DFT results

Task: estimate the r2SCAN result for Fe<sub>6</sub>Si<sub>2</sub>B [P-62m].
Answer: magnetization μ_0M (r2SCAN) 1.61 T

Q: What does r2SCAN give for Mn3Os3Ga2 [P-4m2]?
A: The magnetization μ_0M (r2SCAN) is 0.00 T.

Q: What does r2SCAN give for the manganese lead arsenide Mn<sub>11</sub>Pb<sub>2</sub>As<sub>6</sub> [P4mm]?
A: The magnetization μ_0M (r2SCAN) is 0.13 T.

Q: What does r2SCAN give for Ta2MnB4 [Immm]?
A: The magnetization μ_0M (r2SCAN) is 0.00 T.

Task: estimate the r2SCAN result for the Co-Al compound Co<sub>3</sub>Al [P4/mmm].
Answer: magnetization μ_0M (r2SCAN) 1.27 T

Task: estimate the r2SCAN result for the Hf-Fe compound HfFe [Cmcm].
Answer: magnetization μ_0M (r2SCAN) 0.00 T

Q: What does r2SCAN give for the Fe-Ga compound FeGa [P4/mmm]?
A: The magnetization μ_0M (r2SCAN) is 0.00 T.

Task: estimate the r2SCAN result for the Co-Ga compound Co<sub>3</sub>Ga [P4/mmm].
Answer: magnetization μ_0M (r2SCAN) 1.25 T

Q: What does r2SCAN give for the Th-Hf-Fe compound ThHf<sub>2</sub>Fe<sub>9</sub> [P6<sub>3</sub>/mmc]?
A: The magnetization μ_0M (r2SCAN) is 1.22 T, the anisotropy field μ0H_A (self-consistent r2SCAN) is 7.0 T, the theoretical maximum BH product from self-consistent r2SCAN calculations is 297 kJ/m³ and the self-consistent r2SCAN magnetic hardness parameter is 1.69.

Task: estimate the r2SCAN result for GdSI [Pmmn].
Answer: magnetization μ_0M (r2SCAN) 0.00 T

Task: estimate the r2SCAN result for the tungsten iron boride WFe<sub>2</sub>B<sub>4</sub> [Immm].
Answer: magnetization μ_0M (r2SCAN) 0.00 T

Q: What does r2SCAN give for the Y-Fe compound YFe<sub>3</sub> [R-3m]?
A: The magnetization μ_0M (r2SCAN) is 1.21 T.